Within r²SCAN, NaInHfF6 (P312) (remark: doubtful: two programs disagree under PBEsol) is found to have a c-axis lattice parameter of 5.578 Å.

Experiment gives unstrained MgSe (hexagonal, P63mc) a = 4.145, c = 6.723 Å. Experiment gives unstrained MgSe (phase not stated) a density of 4.21 g/cm³. wurtzite magnesium selenide (-4.5% biaxial strain in the (10-10) plane) was studied in HSE06, where its c-axis lattice parameter equals 6.507 Å, its density equals 3.403 g/cc, its avg. NN distance rNN equals 2.542 Å, its d_min(Mg–first shell) equals 2.542 Å, its distance from Mg to its farthest first-shell neighbor equals 2.565 Å and its out-of-plane strain normal to (10-10) equals 4.744 %.

Within r²SCAN, ZrLaNaO4 (#129) (remark: doubtful: two programs disagree under PBEsol) is found to have a c-axis lattice parameter of 13.71 Å.

lanthanum indate (#194) (-1% uniaxial strain along [11-20]) was studied in r²SCAN, where its c-axis lattice parameter equals 12.37 Å, its density equals 6.401 g/cc, its avg. NN distance rNN equals 2.171 Å, its d_min(La–first shell) equals 2.427 Å, its distance from La to its farthest first-shell neighbor equals 2.436 Å and its mean transverse strain ε_trans equals 0.350 %.

Within r2SCAN+D3(BJ), Nb4S3Se5 (P3m1) (+1.2% uniaxial strain along [1-100]) is found to have a c-axis lattice parameter of 25.27 Å, a density of 5.580 g/cc, an avg. NN distance rNN of 2.535 Å, a d_min(Se–first shell) of 2.587 Å, a distance from Se to its farthest first-shell neighbor of 2.619 Å and a mean transverse strain ε_trans of -0.262 %.

TlK2AsCl6 (#146) (+0.8% biaxial strain in the (11-20) plane) was studied in HSE06, where its c-axis lattice parameter equals 19.66 Å, its density equals 2.907 g/cc, its avg. NN distance rNN equals 2.688 Å, its d_min(As–first shell) equals 2.449 Å and its distance from As to its farthest first-shell neighbor equals 2.578 Å.

Within r²SCAN, Ga5InSb6 (#156) (-3% biaxial strain in the (10-10) plane) is found to have a c-axis lattice parameter of 21.02 Å, a density of 5.768 g/cc, an avg. NN distance rNN of 2.625 Å, a d_min(In–first shell) of 2.728 Å, a distance from In to its farthest first-shell neighbor of 2.767 Å and an out-of-plane strain normal to (10-10) of 1.966 %.

Within r²SCAN, SrZrPd2 (P4/mmm) (-1% biaxial strain in the (001) plane) (remark: doubtful: the k-mesh, or the interpolation on it, may be too coarse) is found to have a c-axis lattice parameter of 7.484 Å, a density of 7.444 g/cc and an out-of-plane strain normal to (001) of 0.859 %.

GaInSe2 (#166) was studied in r²SCAN (remark: doubtful), where its c-axis lattice parameter equals 20.11 Å.

Mg2Hg2Se3Te (#115) (+1.6% biaxial strain in the (100) plane) was studied in HSE06, where its c-axis lattice parameter equals 12.33 Å, its density equals 5.679 g/cc, its avg. NN distance rNN equals 2.658 Å, its d_min(Hg–first shell) equals 2.700 Å, its distance from Hg to its farthest first-shell neighbor equals 2.818 Å and its out-of-plane strain normal to (100) equals -1.382 %.

RuLaBa2O6 (#148) (-2% uniaxial strain along [11-20]) was studied in HSE06 (remark: not the ground state), where its c-axis lattice parameter equals 14.83 Å, its density equals 6.553 g/cc, its avg. NN distance rNN equals 2.150 Å, its d_min(Ba–first shell) equals 2.762 Å, its distance from Ba to its farthest first-shell neighbor equals 3.215 Å and its mean transverse strain ε_trans equals 0.854 %.

Within r2SCAN+D3(BJ), SnAl2ZnO6 (#164) (remark: doubtful) is found to have a c-axis lattice parameter of 13.46 Å.